Simulation summary

1. amorphous Ga-Zn oxide (Ga:Zn = 5:1), Ga atom (bonded to 4 O; 2.84 Å from the defect) at interstitial H (charge +1; as a hydroxyl; nearest metals Ga at 2.3 Å, Zn at 2.3 Å, Ga at 2.6 Å, Ga at 2.7 Å and Ga at 2.8 Å): DFT-r2SCAN (remark: such values missed their lab check; a learned potential made the glass; includes a lasting rearrangement of the glass) ⁷¹Ga NMR quadrupolar coupling parameter C_Q 21.7 MHz, electric field gradient asymmetry parameter 0.34
2. amorphous In-Ga-Zn-O (In:Ga:Zn = 2:3:1), Ga atom (bonded to 4 O at 1.81 to 1.89 Å) (the 2nd highest in coupling of 3 such), pristine, quenched model 4: LAK on r2SCAN geometries (remark: such values missed their lab check; a learned potential made the glass) ⁷¹Ga NMR quadrupolar coupling parameter C_Q -18.4 MHz
3. Ga2O3 with an amorphous structure, Ga atom (bonded to 5 O; 3.79 Å from the defect) at interstitial H (charge -1; as H on metal; nearest metals Ga at 1.6 Å, Ga at 2.8 Å, Ga at 2.9 Å, Ga at 3.0 Å and Ga at 3.2 Å): LAK on r2SCAN geometries (remark: such values missed their lab check; a learned potential made the glass; usually not the lowest form at this charge) ⁷¹Ga NMR quadrupolar coupling parameter C_Q -13.4 MHz
4. a-InGaO (In:Ga = 1:1), Ga atom (bonded to 5 O; to 4 O without the defect; 2.12 Å from the defect) at an O vacancy (charge +2; the missing O was bonded to 1 In and 2 Ga; nearest metals Ga at 1.9 Å, Ga at 2.1 Å, In at 2.4 Å, In at 3.4 Å and In at 3.6 Å): LAK on r2SCAN geometries (remark: such values missed their lab check; a learned potential made the glass) ⁷¹Ga NMR quadrupolar coupling parameter C_Q -21.4 MHz
5. amorphous Ga-Zn oxide (Ga:Zn = 2:1), Ga atom (neighbours O at 1.89, 1.90, 2.08 and 2.12 Å; H at 1.63 Å; nearest metal Ga at 2.96 Å; 1.63 Å from the defect) at an O vacancy holding one H (charge -1; as H on metal; the missing O was bonded to 2 Ga and 1 Zn; nearest metals Ga at 1.6 Å, Zn at 1.8 Å, Ga at 3.1 Å, Zn at 3.4 Å and Ga at 3.5 Å): DFT-r2SCAN (remark: such values missed their lab check; a learned potential made the glass; metals trap two of the electrons) ⁷¹Ga NMR quadrupolar coupling parameter C_Q -23.4 MHz, electric field gradient asymmetry parameter 0.39
6. a-InGaO (In:Ga = 1:2), Ga atom (bonded to 4 O; 2.68 Å from the defect) at an O vacancy holding one H (charge -1; as H on metal; the missing O was bonded to 2 In and 1 Ga; nearest metals In at 1.6 Å, Ga at 1.8 Å, In at 2.5 Å, Ga at 3.1 Å and Ga at 3.3 Å): HSE06 on r2SCAN geometries (remark: such values missed their lab check; a learned potential made the glass; metals trap two of the electrons, and in HSE06 such forms are almost never as stable as charge +1) ⁷¹Ga NMR quadrupolar coupling parameter C_Q -15.2 MHz
7. amorphous In-Ga-Zn oxide (In:Ga:Zn = 1:2:1), Ga atom (bonded to 4 O at 1.82 to 1.89 Å) (the 2nd highest in coupling of 3 such), defect-free, quenched sample 6: r2SCAN with semicore states (remark: such values missed their lab check; a learned potential made the glass) ⁷¹Ga NMR quadrupolar coupling parameter C_Q 14.8 MHz
8. amorphous In-Ga-Zn-O (In:Ga:Zn = 4:1:1), Ga atom (bonded to 4 O; 3.76 Å from the defect) at an O vacancy holding two H (charge 0; as two H on metals; the missing O was bonded to 3 In and 1 Zn; nearest metals In at 2.2 Å, Zn at 2.2 Å, In at 2.3 Å, In at 2.5 Å and Ga at 3.2 Å): DFT-r2SCAN (remark: such values missed their lab check; a learned potential made the glass) ⁷¹Ga NMR quadrupolar coupling parameter C_Q 21.5 MHz, electric field gradient asymmetry parameter 0.53
9. amorphous In-Ga oxide (In:Ga = 1:5), Ga atom (bonded to 5 O; 2.19 Å from the defect) at an O vacancy holding one H (charge -1; as H on metal; the missing O was bonded to 3 Ga; nearest metals Ga at 1.7 Å, Ga at 1.8 Å, Ga at 2.2 Å, In at 3.2 Å and Ga at 3.4 Å): LAK on r2SCAN geometries (remark: such values missed their lab check; a learned potential made the glass; metals trap two of the electrons, and in HSE06 such forms are almost never as stable as charge +1; the sign means little, as η is near 1) ⁷¹Ga NMR quadrupolar coupling parameter C_Q -10.4 MHz
10. a-GaZnO (Ga:Zn = 1:1), Ga atom (neighbours O at 1.78, 1.82 and 1.85 Å; H at 1.66 Å; nearest metal Zn at 2.75 Å; 1.66 Å from the defect) at an O vacancy holding one H (charge +1; as H on metal; the missing O was bonded to 2 Ga and 1 Zn; nearest metals Ga at 1.8 Å, Ga at 1.9 Å, Zn at 2.6 Å, Zn at 2.9 Å and Ga at 3.3 Å): DFT-r2SCAN (remark: such values missed their lab check; a learned potential made the glass; the sign means little, as η is near 1) ⁷¹Ga NMR quadrupolar coupling parameter C_Q 15.5 MHz, electric field gradient asymmetry parameter 0.94
11. amorphous In-Ga-Zn oxide (In:Ga:Zn = 1:4:1), Ga atom (with a share of the trapped electrons; neighbours O at 1.88, 1.93 and 2.01 Å; nearest metal Zn at 2.54 Å; 1.52 Å from the defect) at an O vacancy (charge 0; the missing O was bonded to 1 In, 2 Ga and 1 Zn; nearest metals Ga at 1.5 Å, Zn at 1.8 Å, In at 2.3 Å, Ga at 2.8 Å and Zn at 3.1 Å): DFT-r2SCAN (remark: such values missed their lab check; a learned potential made the glass) ⁷¹Ga NMR quadrupolar coupling parameter C_Q -26.4 MHz, electric field gradient asymmetry parameter 0.48
12. amorphous In-Ga-Zn-O (In:Ga:Zn = 3:2:1), Ga atom (bonded to 4 O at 1.81 to 1.87 Å) (the higher in coupling of 2 such), pristine, quenched model 5: r2SCAN with semicore states (remark: such values missed their lab check; a learned potential made the glass) ⁷¹Ga NMR quadrupolar coupling parameter C_Q 14.1 MHz